Task: estimate the PW91 result for SnCSi6 (Pm) (remark: doubtful: it includes the strain energy of another functional's geometry).
Answer: energy of mixing from SnSi3 and CSi3 in the P3m1 structure 22.95 meV/atom